Li3LuF6 (R3), gap: HSE06, wavelength: 589, thickness: 500 by r²SCAN+rVV10 with independent particles and HSE06's gap, at long wavelengths -> index of refraction n(λ → ∞) at the independent-particle level 1.45, long-wavelength birefringence in the independent-particle approximation 0.010
CsIO3 (R3m), gap: HSE06, wavelength: 589, thickness: 500 by r²SCAN+rVV10 with independent particles and HSE06's gap, at long wavelengths -> index of refraction n(λ → ∞) at the independent-particle level 1.90, long-wavelength birefringence in the independent-particle approximation 0.168
AuSbTe (C2/c), gap: own, wavelength: 589, thickness: 500 by r²SCAN with independent particles and r²SCAN's gap, at long wavelengths -> index of refraction n(λ → ∞) at the independent-particle level 5.44, long-wavelength birefringence in the independent-particle approximation 0.859
K2Pd3Te4 (R-3m), gap: HSE06, wavelength: 589, thickness: 500 by r²SCAN+rVV10 with independent particles and HSE06's gap, at long wavelengths -> index of refraction n(λ → ∞) at the independent-particle level 3.05, long-wavelength birefringence in the independent-particle approximation 0.453
AlSnSbO6 (P312), gap: HSE06, wavelength: 589, thickness: 500 by r²SCAN with independent particles and HSE06's gap, at long wavelengths -> index of refraction n(λ → ∞) at the independent-particle level 1.91, long-wavelength birefringence in the independent-particle approximation 0.054
WSBr4 (I4), gap: HSE06, wavelength: 589, thickness: 500 by r²SCAN+D4 with independent particles and HSE06's gap, at long wavelengths -> index of refraction n(λ → ∞) at the independent-particle level 2.31, long-wavelength birefringence in the independent-particle approximation 0.078
YInP2 (P3m1), gap: HSE06, wavelength: 589, thickness: 500 by r²SCAN+rVV10 with independent particles and HSE06's gap, at long wavelengths -> index of refraction n(λ → ∞) at the independent-particle level 3.37, long-wavelength birefringence in the independent-particle approximation 0.023
MgNb2O6 (Pbcn), gap: HSE06, wavelength: 589, thickness: 500 by r²SCAN+rVV10 with independent particles and HSE06's gap, at long wavelengths -> index of refraction n(λ → ∞) at the independent-particle level 2.15, long-wavelength birefringence in the independent-particle approximation 0.103
KBaGeP2 (Fmmm), gap: HSE06, wavelength: 589, thickness: 50 by r²SCAN with independent particles and HSE06's gap, at long wavelengths -> index of refraction n(λ → ∞) at the independent-particle level 2.94, long-wavelength birefringence in the independent-particle approximation 0.633
Ba2CdI3Br3 (P31m), gap: HSE06, wavelength: 589, thickness: 500 by r²SCAN+rVV10 with independent particles and HSE06's gap, at long wavelengths -> index of refraction n(λ → ∞) at the independent-particle level 2.09, long-wavelength birefringence in the independent-particle approximation 0.079
Na2GeS3 (Pnma), gap: HSE06, wavelength: 589, thickness: 500 by r²SCAN with independent particles and HSE06's gap, at long wavelengths -> index of refraction n(λ → ∞) at the independent-particle level 2.06, long-wavelength birefringence in the independent-particle approximation 0.042
Cu6W5S10I6 (P1), gap: HSE06, wavelength: 589, thickness: 500 by r²SCAN+rVV10 with independent particles and HSE06's gap, at long wavelengths -> index of refraction n(λ → ∞) at the independent-particle level 2.74, long-wavelength birefringence in the independent-particle approximation 0.310
Tc4O11F6 (P-1), gap: G0W0, wavelength: 589, thickness: 500 by r²SCAN+rVV10 with independent particles and G0W0's gap, at long wavelengths -> index of refraction n(λ → ∞) at the independent-particle level 2.20, long-wavelength birefringence in the independent-particle approximation 0.295
TaNbO2Cl4 (C2), gap: HSE06, wavelength: 378, thickness: 500 by r²SCAN+rVV10 with independent particles and HSE06's gap, at long wavelengths -> index of refraction n(λ → ∞) at the independent-particle level 2.25, long-wavelength birefringence in the independent-particle approximation 0.439
LaAgSe2 (P21/c), gap: HSE06, wavelength: 589, thickness: 500 by r²SCAN with independent particles and HSE06's gap, at long wavelengths -> index of refraction n(λ → ∞) at the independent-particle level 2.84, long-wavelength birefringence in the independent-particle approximation 0.095
Li2AlO2F (P-3m1), gap: HSE06, wavelength: 589, thickness: 500 by r²SCAN with independent particles and HSE06's gap, at long wavelengths -> index of refraction n(λ → ∞) at the independent-particle level 1.58, long-wavelength birefringence in the independent-particle approximation 0.017
Ge2TeSe (Cm), gap: HSE06, wavelength: 589, thickness: 100 by r²SCAN with independent particles and HSE06's gap, at long wavelengths -> index of refraction n(λ → ∞) at the independent-particle level 5.15, long-wavelength birefringence in the independent-particle approximation 0.392
GaTeCl (Pnnm), gap: own, wavelength: 589, thickness: 500 by r²SCAN+rVV10 with independent particles and r²SCAN+rVV10's gap, at long wavelengths -> index of refraction n(λ → ∞) at the independent-particle level 2.51, long-wavelength birefringence in the independent-particle approximation 0.297
Cs2OsWO8 (I-42m), gap: own, wavelength: 589, thickness: 500 by r²SCAN with independent particles and r²SCAN's gap, at long wavelengths -> index of refraction n(λ → ∞) at the independent-particle level 2.00, long-wavelength birefringence in the independent-particle approximation 0.068
LiMg4GaP4 (C2/m), gap: HSE06, wavelength: 589, thickness: 500 by r²SCAN with independent particles and HSE06's gap, at long wavelengths -> index of refraction n(λ → ∞) at the independent-particle level 2.85, long-wavelength birefringence in the independent-particle approximation 0.110
K4HfTe3Cl2 (Cmcm), gap: own, wavelength: 589, thickness: 500 by r²SCAN+rVV10 with independent particles and r²SCAN+rVV10's gap, at long wavelengths -> index of refraction n(λ → ∞) at the independent-particle level 2.60, long-wavelength birefringence in the independent-particle approximation 0.983
Sn2OF2 (C2/m), gap: G0W0, wavelength: 589, thickness: 500 by r²SCAN with independent particles and G0W0's gap, at long wavelengths -> index of refraction n(λ → ∞) at the independent-particle level 1.94, long-wavelength birefringence in the independent-particle approximation 0.131
KOCN (Ima2), gap: HSE06, wavelength: 589, thickness: 500 by r²SCAN with independent particles and HSE06's gap, at long wavelengths -> index of refraction n(λ → ∞) at the independent-particle level 1.58, long-wavelength birefringence in the independent-particle approximation 0.198
CsBr2Cl (P2/m), gap: HSE06, wavelength: 589, thickness: 500 by r²SCAN+rVV10 with independent particles and HSE06's gap, at long wavelengths -> index of refraction n(λ → ∞) at the independent-particle level 2.05, long-wavelength birefringence in the independent-particle approximation 0.724